At the r2SCAN + a Boltzmann size-effect model level, HfCo2Si2 [I4/mmm] ((001) top surface, current along [100], single crystal with fully diffuse surfaces) (remark: not checked against measurements; its bulk resistivity comes from a calculation that missed its lab check) shows an electrical resistivity at T = 295 K for a square cross-section interconnect line with 5 nm width of 54.6 μΩ·cm, an electrical resistivity at T = 295 K for a square cross-section interconnect line with 10 nm width of 36.7 μΩ·cm and an electrical resistivity at T = 295 K for a square cross-section interconnect line with 20 nm width of 27.1 μΩ·cm.